{"formula": "orthorhombic TaPt2", "sg": "Immm", "xc": "WC", "theoretical band gap [eV]": 0.0}
{"formula": "PbGe3Si2N8", "sg": "R-3m", "xc": "GLLB-SC", "theoretical smallest direct gap [eV]": 1.993}